Calculated properties

r2SCAN on HSE06 geometries gives a Ti–In defect pair (Ti_Hf–In_Hf) in monoclinic hafnium oxide (charge 0, spin 1/2, about C1 symmetry, nucleus: O with 3 Hf at 2.04 to 2.15 Å, 2.67 Å from the atom with the most spin) (remark: a lower, rearranged state exists) a CQ(¹⁷O) of 1.02 MHz and a net spin within the atom's Voronoi cell of 0.067 electrons.
r2SCAN molecular dynamics predicts that one impact of a neutral 50 eV Ar atom on bare (100)-oriented TiN surface (incident along the normal, aimed at a point 0.1 Å from the highest atom, which is N, on a line that passes 0.10 Å from N at the top and 0.10 Å from Ti 2.2 Å below the top, slab at 0 K, depths below the host's highest atom, negative above it) (remark: one trajectory, not a mean) has a substrate kinetic energy Ek at 0.8 fs of 0.00 eV, a substrate kinetic energy Ek at 5 fs of 0.00 eV, a substrate kinetic energy Ek at 9.2 fs of 0.02 eV, a substrate kinetic energy Ek at 13.5 fs of 0.59 eV, a substrate kinetic energy Ek at 18.4 fs of 4.60 eV and a substrate kinetic energy Ek at 20.7 fs of 9.21 eV.
RPBE on rescaled r2SCAN geometries predicts that a freestanding 1.14 nm thick membrane with (001) surface orientation, made of tantalum phosphide in No. 109 (8 atomic layers, unlike faces with the top one Ta-terminated, with 9 Cl atoms/nm² adsorbed in an ordered layer on the top face) (remark: this method missed its lab check on elements' work functions) has an average work function of the top and bottom surfaces of 5.11 eV.
HSE06 on r2SCAN geometries predicts that an O atom (bonded to 2 In and 1 Zn; 3.09 Å from the defect) at an O vacancy (charge 0; the missing O was bonded to 1 In and 2 Ga; nearest metals Ga at 1.7 Å, Ga at 1.8 Å, In at 2.6 Å, In at 3.2 Å and Zn at 3.5 Å) in amorphous In-Ga-Zn oxide (In:Ga:Zn = 2:3:1) (remark: such values missed their lab check; a learned potential made the glass) has a ¹⁷O quadrupole coupling constant (C_Q) of 3.32 MHz.
RPBE//rev-vdW-DF2 gives the reaction Mo(NH3)P(PF3)* → Mo(NH3)(PF3)* + P* on Mo/N-terminated β-Mo2N(001) a transition-state energy relative to the adsorbed reactant of 0.57 eV.
r2SCAN molecular dynamics gives one impact of a neutral 25 eV Ar atom on p(2×2)-reconstructed clean Si(100) with buckled dimers (incident at 30° from the normal, on a line that passes 0.69 Å from Si at the top and 1.27 Å from Si 1.4 Å below the top, slab at 0 K, depths below the host's highest atom, negative above it) (remark: one trajectory, not a mean) a substrate kinetic energy Ek at 1.2 fs of 0.00 eV, a substrate kinetic energy Ek at 7.1 fs of 0.00 eV, a substrate kinetic energy Ek at 13.1 fs of 0.02 eV, a substrate kinetic energy Ek at 19.2 fs of 0.27 eV, a substrate kinetic energy Ek at 26.3 fs of 4.56 eV and a substrate kinetic energy Ek at 37.7 fs of 12.81 eV.
HSE06 on r2SCAN geometries gives P_Sb at the Sb core of the 30° Shockley partial dislocation in gallium antimonide in No. 216 (Burgers vector 1/6⟨112⟩, line along ⟨110⟩, glide plane (111), core structure: glide set, with its core atoms paired along the line, one defect per 17.3 Å of line) (remark: the same calculation in r2SCAN missed its lab check in Si; an electronic state is unsure) a defect–dislocation interaction energy at defect charge q = 0, with attraction counted as positive of 0.28 eV.
r2SCAN ΔSCF on r2SCAN+rVV10 geometries predicts that an N atom (bonded to 2 C and Hf, and to Ta of the surface; N-C 1.47 to 1.48 Å, N-Hf 2.13 Å, N-surface Ta 2.37 Å) of intact adsorbed Hf(NEtMe)4 on bare cubic TaN(100), distorted (coverage 0.65 per nm²) (remark: not checked against measurements; the thin slab distorts; the surface is metastable, as it has a lower form; the slab is probably too thin, so it may be 0.4 eV off) has an initial-state part of the N 1s shift (relative to N bonded to 2 C and Hf in gaseous Hf(NEtMe)4, after adding the adsorbate-free surface's work function) of 2.19 eV.
rev-vdW-DF2 gives the band of the symmetric C-H stretch of CH2 bonded to C and Ir (one mode per cell) at the reacting site after the step Pt(MeCp)Me3 → C9H15Pt* + H* (Pt(MeCp)Me3 dissociates at a C-H bond of the ring's methyl) on Ir(111), with a quarter layer of O in fcc hollows (2×2) (1.0 nm² cell) (remark: such values missed their lab check in r2SCAN+rVV10; the product may have lower forms) a harmonic normal-mode frequency of 2959 cm-1.
r2SCAN+rVV10 + transition-state theory with a kT/h prefactor gives a near-interface O dangling bond bonded to three Hf for a-HfO2 on 1L-WS2 (1.8 Å into the amorphous HfO2 from interface 1, total charge 0, reaction: O-H + H′2 → O-H′ + HH′) (remark: one path at one site in one model; an end point may not be fully relaxed; more than one step, with one saddle converged; not checked against measurements) a log10 of the forward rate constant (s⁻¹) from the ZPE-corrected barrier at 125 °C of 0.2 and a log10 of the forward rate constant (s⁻¹) from the ZPE-corrected barrier at 400 °C of 5.6.
r2SCAN-D4//ωB97X-D3(BJ) gives the gas-phase ion-pair formation e⁻ + AsMe2(SiMe3) → AsMe(SiMe3)⁺ (rearranged) + CH3⁻ + e⁻ (remark: not checked against measurements) a thermochemical threshold Eth(0 K) of 9.78 eV.
r²SCAN gives a Ta–N defect pair (Ta_Mo–N_S) in 2H-molybdenum disulfide (2H polytype, at the measured lattice, charge -1, Cs symmetry, local vibrational mode: the highest of 3, mainly a stretch of Ta-N) a mode kinetic energy fraction on the defect N of 0.91, a squared amplitude of the normalized mass-weighted eigenvector on a Ta atom 2.02 Å from the defect N of 0.03 and a tilt of the defect N atom's oscillation direction away from the c-axis of 35 deg.